Computed values

monoclinic Ti2PtPdSi4 (Pm), ε_[010] = -2%, uniaxial by optB88-vdW => density of states within about 0.2 eV of the Fermi energy 0.429 states/eV per atom
tetragonal NiCu2 (I4/mmm) by LDA => density of states within about 0.2 eV of the Fermi energy 0.663 states/eV per atom, ⟨v_F⟩ 4.510 10⁵ m/s
hexagonal hafnium nitride (HfN) (P6_3mc), at 5 GPa by PBE => density of states within about 0.2 eV of the Fermi energy 0.673 states/eV per atom
tetragonal AuIn3 (I4/mmm) by WC => density of states within about 0.2 eV of the Fermi energy 0.455 states/eV per atom, ⟨v_F⟩ 12.61 10⁵ m/s
rhombohedral Mn2Ir4HgGe (R-3m) by PBE => density of states within about 0.2 eV of the Fermi energy 0.595 states/eV per atom, spin polarization P close to the Fermi level 87.00 %, largest single-site spin moment (m_max) 3.416 Bohr magnetons
monoclinic CaLuAl4Ge4 (P2/m), fixed SrLuAl4Ge4 cell by PBE => density of states within about 0.2 eV of the Fermi energy 0.218 states/eV per atom
Ge3Si2C (P3m1), +2% biaxial strain in the (11-20) plane, other dimensions held by PBEsol => density of states within about 0.2 eV of the Fermi energy 0.089 states/eV per atom, E_strained − E_unstrained 9.807 meV per atom, average in-plane normal stress (+ tensile, − compressive) 4.291 GPa
CuZnSTe (R3m) by r2SCAN => density of states within about 0.2 eV of the Fermi energy 0.388 states/eV per atom, ⟨v_F⟩ 4.781 10⁵ m/s
cubic Ta3NbC4 (Pm-3m) by LDA (remark: doubtful) => density of states within about 0.2 eV of the Fermi energy 0.344 states/eV per atom
Nb (Im-3m), at 4 GPa by WC => density of states within about 0.2 eV of the Fermi energy 1.446 states/eV per atom, ⟨v_F⟩ 5.850 10⁵ m/s
hexagonal LiHf5 (P-62m) by rSCAN => density of states within about 0.2 eV of the Fermi energy 1.070 states/eV per atom
tetragonal Pb2SbNbO6 (P4/mmm) by PBE => density of states within about 0.2 eV of the Fermi energy 0.222 states/eV per atom